Simulation summary

thallium lead trichloride (TlPbCl₃) [#161]
functional: r2SCAN+rVV10
min. optical phonon freq. (Γ point): 36 cm^-1
highest Γ-point phonon frequency including LO–TO splitting: 247 cm^-1
mean infrared-active phonon frequency: 81 cm^-1

Rb₂PdSe₂ [#71]
functional: r2SCAN+rVV10
min. optical phonon freq. (Γ point): 55 cm^-1
highest Γ-point phonon frequency including LO–TO splitting: 244 cm^-1

K3Ba3AsP2 [Cmcm]
functional: r2SCAN+rVV10
min. optical phonon freq. (Γ point): 35 cm^-1
highest Γ-point phonon frequency including LO–TO splitting: 239 cm^-1
mean infrared-active phonon frequency: 88 cm^-1

TlAsS₂ [#166]
functional: r2SCAN+rVV10
min. optical phonon freq. (Γ point): -87 cm^-1
highest Γ-point phonon frequency including LO–TO splitting: 282 cm^-1